Simulation summary

formula & space group & system & functional & remark & result & experiment \\
\hline
Sb on S's site in free-standing monolayer 2H-MoS2 & - & - & r²SCAN+rVV10 with spin–orbit coupling & such values missed their lab check & donor level (1+/0) above E$_v$ -0.22 eV; donor level (1+/0) below E$_c$ 1.95 eV; Fermi-level position of the +1/0 charge-state transition, with the vacuum level as zero -6.34 eV; acceptor level (0/1−) above E$_v$ 0.72 eV; acceptor level (0/1−) below E$_c$ 1.01 eV; Fermi-level position of the 0/-1 charge-state transition, with the vacuum level as zero -5.41 eV & - \\
beta-Si$_3$N$_4$ & - & germanium atom occupying a nitrogen lattice site, on the N site with 3 Si neighbours at a mean 1.73 Å, net spin 1 μB at charge +2 and 0 μB at charge +1 & hybrid DFT (HSE06) & one charge is never the lowest (negative U) & double donor level (2+/1+) above E$_v$ 0.28 eV; double donor level (2+/1+) below E$_c$ 5.49 eV & - \\
cubic C & Fd$\bar{3}$m & zinc on a lattice site, in its lowest form at each charge & DFT (r2SCAN) & the spin is unsure & acceptor level (0/1−) above E$_v$ 1.55 eV; dε(0/-1)/dP, referenced to the VBM 1 meV/GPa; pressure coefficient of the (0/-1) transition level relative to the conduction band, as depth below the CBM 4 meV/GPa & - \\
rhombohedral ZnInGaO$_4$ & R3m & selenium atom occupying an oxygen lattice site, on the 3a site with 1 Ga + 3 Zn neighbours at a mean 1.98 Å & r²SCAN with HSE06 band edges & an unsure finite-size correction; a lower state may be missing; the host's gap may be too narrow & transition level (6+/2+) above E$_v$ 0.91 eV; transition level (6+/2+) below E$_c$ 2.12 eV & - \\
wurtzite BeO & P63mc & S on O's site & G₀W₀@r²SCAN + r²SCAN relaxation energies & the host's gap may be too narrow; not converged with the cell's size; not checked against measurements & double donor level (2+/1+) above E$_v$ 2.23 eV & - \\
triclinic HfZrO$_4$ & P$\bar{1}$ & tantalum atom occupying a hafnium lattice site, an ordered alloy & hybrid DFT (HSE06) & spin-orbit coupling matters here, and is left out; less sure for a partly filled d or f shell; the host's gap may be too narrow; this method missed its lab check & donor level (1+/0) above E$_v$ 4.60 eV; donor level (1+/0) below E$_c$ 0.85 eV; acceptor level (0/1−) above E$_v$ 5.08 eV; acceptor level (0/1−) below E$_c$ 0.37 eV & - \\
hexagonal La2O3 & P-3m1 & interstitial O, in its lowest form at each charge & DFT (r2SCAN) & not checked against measurements & transition level (0/2−) above E$_v$ 1.44 eV; dε(0/-2)/dP, referenced to the VBM -17 meV/GPa; pressure coefficient of the (0/-2) transition level relative to the conduction band, as depth below the CBM 19 meV/GPa & - \\
zinc-blende SiGe & F-43m & vacancy of Si next to interstitial F, an ordered alloy, net spin 1 μB at charge 0 and 2 μB at charge -1 & DFT (r2SCAN) & the same atoms are lower as another defect; the spin is unsure; this method missed its lab check & acceptor level (0/1−) above E$_v$ 0.41 eV; acceptor level (0/1−) below E$_c$ 0.36 eV & - \\
Ge & - & cobalt on a lattice site, in its lowest form at each charge & HSEsol & - & double acceptor level (1−/2−) above E$_v$ 0.29 eV; dε(-1/-2)/dP, referenced to the VBM 18 meV/GPa; pressure coefficient of the (-1/-2) transition level relative to the conduction band, as depth below the CBM 31 meV/GPa & Ge (Fd-3m): defect level above the valence band 0.25 eV (for Co, double acceptor, first ionization level) \\
low quartz (SiO$_2$) & - & vacancy-tin pair (Vac$_{O}$–Sn$_{Si}$), net spin 0 μB at charge 0 and 1 μB at charge -1 & HISS & this method missed its lab check & acceptor level (0/1−) above E$_v$ 7.31 eV; acceptor level (0/1−) below E$_c$ 1.67 eV & - \\
Nb substituting for Mo in free-standing monolayer 2H-MoSe$_2$ & - & - & dielectric-dependent range-separated hybrid r²SCAN & such values missed their lab check & acceptor level (0/1−) above E$_v$ 0.81 eV; acceptor level (0/1−) below E$_c$ 1.62 eV; Fermi-level position of the 0/-1 charge-state transition, with the vacuum level as zero -5.17 eV & - \\
rutile SnO$_2$ & - & ruthenium atom occupying a tin lattice site & DD-RSH-CAM & less sure for a partly filled d or f shell; the host's gap may be too wide & double donor level (2+/1+) above E$_v$ 0.88 eV; double donor level (2+/1+) below E$_c$ 3.26 eV; donor level (1+/0) above E$_v$ 2.14 eV; donor level (1+/0) below E$_c$ 2.00 eV; acceptor level (0/1−) above E$_v$ 3.88 eV; acceptor level (0/1−) below E$_c$ 0.26 eV & - \\